Simulation summary

Task: estimate the revTPSS result for Fe2 Mn1 (space group P-3m1) (biaxially strained by +1.5% in the (10-10) plane).
Answer: DOS near E_F (about ±0.2 eV) 1.054 states/eV per atom, mean Fermi velocity ⟨v_F⟩ 3.041 10⁵ m/s, spin polarisation in the vicinity of the Fermi level 52.09 % and largest local magnetic moment (spin contribution) 2.109 μ_B

Task: estimate the PBE+D3(BJ) result for titanium(II) chloride (space group P-3m1).
Answer: theoretical band-gap energy 0.0 eV

Task: estimate the DFT (PBEsol) result for ordered Sn0.25Ge0.25Si0.5N (space group I-4).
Answer: ρ_calc 5.023 g/cm3, mean nearest-neighbor separation 1.925 Å, a 5.173 Å, unit cell dimension c 7.498 Å and Sn-site bond length averaged over the 4 nearest neighbours 2.500 Å

Q: What does DFT (PBE) give for Na1 Nb1 S2 (space group P63/mmc) (biaxially strained by +3% in the (10-10) plane)?
A: The conduction-band effective mass is 0.55 mₑ.